Relaxed structures from a DFT study of a free-standing 3.02 nm thick (0001) film of MoP (P-6m2); 19 atomic layers, both faces Mo-terminated, with 5.5 N atoms/nm² adsorbed in an ordered layer on the top face

They can include metastable forms, forms that only their symmetry keeps from distorting, and reference structures, such as a clean host or a free molecule. Many lattices were held, and may come from another functional.

A film (20 Mo, 1 N and 18 P atoms), relaxed in PBEsol:
39
Lattice="4.8539 2.8024 0 -1.618 2.8024 0 0 0 43.6" pbc="T T F"
Mo 0 0.011 7.695
Mo 1.617 2.813 7.695
P 1.617 0.945 9.079
P 3.235 3.747 9.079
Mo 0 0.011 10.742
Mo 1.617 2.813 10.743
P 1.617 0.945 12.309
P 3.236 3.747 12.309
Mo 0 0.011 13.907
Mo 1.618 2.813 13.907
P 1.618 0.945 15.487
P 3.236 3.748 15.486
Mo 0.001 0.011 17.067
Mo 1.619 2.814 17.067
P 1.619 0.946 18.647
P 3.237 3.748 18.648
Mo 0.002 0.012 20.225
Mo 1.621 2.815 20.225
P 1.62 0.946 21.802
P 3.239 3.749 21.804
Mo 0.003 0.013 23.38
Mo 1.62 2.815 23.382
P 1.62 0.946 24.957
P 3.239 3.749 24.956
Mo 0.001 0.012 26.534
Mo 1.621 2.815 26.539
P 1.618 0.945 28.114
P 3.239 3.749 28.113
Mo 0.002 0.012 29.688
Mo 1.618 2.813 29.697
P 1.628 0.951 31.274
P 3.23 3.744 31.268
Mo 0.01 0.017 32.822
Mo 1.611 2.809 32.877
P 3.28 3.773 34.388
P 1.561 0.913 34.473
Mo 4.615 2.676 35.92
Mo 1.865 2.956 36.058
N 3.101 1.801 37.008

A film (20 Mo, 1 N and 18 P atoms), relaxed in r2SCAN:
39
Lattice="4.8539 2.8024 0 -1.618 2.8024 0 0 0 43.6" pbc="T T F"
Mo 0 0.011 7.576
Mo 1.619 2.814 7.575
P 1.619 0.946 8.967
P 3.236 3.748 8.968
Mo 0.001 0.011 10.653
Mo 1.619 2.814 10.653
P 1.619 0.946 12.229
P 3.237 3.748 12.23
Mo 0.001 0.011 13.842
Mo 1.619 2.814 13.841
P 1.619 0.946 15.435
P 3.237 3.748 15.436
Mo 0.001 0.012 17.028
Mo 1.619 2.814 17.028
P 1.619 0.946 18.622
P 3.238 3.749 18.623
Mo 0.001 0.012 20.211
Mo 1.62 2.815 20.211
P 1.62 0.946 21.801
P 3.238 3.749 21.803
Mo 0.003 0.013 23.391
Mo 1.619 2.814 23.394
P 1.62 0.946 24.981
P 3.238 3.749 24.98
Mo 0.001 0.012 26.571
Mo 1.619 2.814 26.576
P 1.619 0.946 28.164
P 3.239 3.749 28.158
Mo 0 0.011 29.747
Mo 1.618 2.814 29.759
P 1.624 0.948 31.345
P 3.233 3.746 31.337
Mo 0.001 0.011 32.91
Mo 1.616 2.812 32.96
P 1.561 0.912 34.545
P 3.277 3.771 34.505
Mo 4.635 2.687 36.034
Mo 1.854 2.95 36.171
N 3.096 1.798 37.113

A film (20 Mo, 1 N and 18 P atoms), relaxed in PBEsol:
39
Lattice="4.8539 2.8024 0 -1.618 2.8024 0 0 0 43.6" pbc="T T F"
Mo -0.001 0.01 7.697
Mo 1.617 2.812 7.697
P 1.617 0.944 9.081
P 3.234 3.746 9.081
Mo -0.001 0.01 10.744
Mo 1.617 2.812 10.744
P 1.617 0.944 12.31
P 3.235 3.747 12.31
Mo 0 0.011 13.908
Mo 1.618 2.813 13.908
P 1.617 0.945 15.488
P 3.236 3.747 15.487
Mo -0.001 0.01 17.068
Mo 1.618 2.813 17.068
P 1.616 0.944 18.648
P 3.234 3.746 18.649
Mo -0.003 0.009 20.226
Mo 1.613 2.811 20.226
P 1.611 0.941 21.802
P 3.229 3.743 21.802
Mo 1.608 2.808 23.38
Mo 4.845 2.808 23.38
P 1.605 0.937 24.954
P 3.223 3.74 24.956
Mo 1.602 2.804 26.534
Mo 4.841 2.806 26.534
P 1.605 0.937 28.116
P 3.215 3.735 28.11
Mo 1.599 2.802 29.694
Mo 4.841 2.806 29.685
P 1.59 0.929 31.293
P 3.233 3.745 31.262
Mo 1.654 2.834 32.842
Mo 4.779 2.77 32.853
P 1.575 0.92 34.284
P 3.238 3.749 34.627
Mo 0.19 0.12 35.976
Mo 1.5 2.745 36.013
N 1.736 1.013 36.933

A film (20 Mo, 1 N and 18 P atoms), relaxed in r2SCAN:
39
Lattice="4.8539 2.8024 0 -1.618 2.8024 0 0 0 43.6" pbc="T T F"
Mo -0.002 0.009 7.576
Mo 1.616 2.812 7.576
P 1.616 0.944 8.967
P 3.233 3.746 8.968
Mo -0.003 0.009 10.653
Mo 1.615 2.812 10.653
P 1.614 0.943 12.229
P 3.232 3.745 12.229
Mo -0.005 0.008 13.841
Mo 1.613 2.811 13.841
P 1.612 0.942 15.433
P 3.23 3.744 15.435
Mo 1.611 2.809 17.026
Mo 4.848 2.81 17.026
P 1.611 0.941 18.62
P 3.229 3.743 18.621
Mo 1.61 2.809 20.208
Mo 4.846 2.809 20.209
P 1.61 0.94 21.798
P 3.228 3.743 21.799
Mo 1.608 2.808 23.39
Mo 4.845 2.808 23.388
P 1.608 0.939 24.976
P 3.226 3.741 24.978
Mo 1.605 2.806 26.572
Mo 4.844 2.807 26.57
P 1.609 0.94 28.166
P 3.221 3.739 28.157
Mo 4.844 2.807 29.748
Mo 1.603 2.805 29.756
P 3.236 3.747 31.34
P 1.595 0.931 31.365
Mo 1.651 2.832 32.931
Mo 4.781 2.771 32.939
P 1.571 0.918 34.38
P 3.24 3.75 34.739
Mo 0.189 0.12 36.084
Mo 1.509 2.75 36.132
N 1.759 1.027 37.05
